Computed values

Formula	System	Method	Remark	Result
amorphous InGaZnO4 with a low mass density of 5.24 g cm⁻³	O atom (bonded to 2 Ga and 1 Zn; 3.49 Å from the defect) at an O vacancy (charge +2; the missing O was bonded to 1 In, 1 Ga and 1 Zn; nearest metals In at 2.6 Å, Zn at 2.9 Å and Zn at 3.4 Å)	LAK on r2SCAN geometries	such values missed their lab check; a learned potential made the glass; includes a lasting rearrangement of the glass	NQCC C_Q for ¹⁷O 5.48 MHz
isolated Cs atom on a suspended pristine 1T-ZrS2 monolayer	-	RPBE on r2SCAN+rVV10 geometries	not checked against measurements; may not be converged	through-plane migration barrier across the sheet from the landing site 6.87 eV
dehydrated amorphous SiO2 with 1.4 free OH groups per nm² and strained, exposed Si atoms	reaction [C6H6N]* + Ru(tmm)(CO)3 → [C6H6N]Ru(tmm)(CO)2* + CO (Ru(tmm)(CO)3 = tricarbonyl(trimethylenemethane)ruthenium) at a full inhibitor layer of aniline (bound by aniline → C6H6N* + H*; 1.4 per nm²), less one molecule per cell,, cell footprint 1.45 nm²	r2SCAN+rVV10	an unconfirmed saddle; one patch of a glass that a learned potential made; the slab has a lower form	Bader partial charge on the reacting N atom in the transition-state structure -1.60 e; Bader partial charge on the reacting Ru atom in the transition-state structure 0.81 e; Bader partial charge on the reacting C atom in the transition-state structure 1.14 e
Pca2₁ HfO2 with 6.25% Al on cation sites and compensating vacancies on 1.56% of O sites, dopants filling adjacent cation planes perpendicular to the b axis in turn	Hf30Al2O63 cell at zero stress, coherent polarization reversal via the tetragonal structure	r2SCAN+rVV10	not checked against measurements	switching barrier Eb 32.3 meV per formula unit; ΔE between final and initial polarization states, E_final − E_initial, with dopants kept on their original sites 14.6 meV per formula unit; Ps = ΔP/2 along the c axis 45.7 μC/cm²